Computed values

Task: estimate the MS2 result for CO2 (Pa-3) (at 1.5 GPa) (remark: doubtful).
Answer: hole effective mass (harmonic mean over directions) 4.291 m_0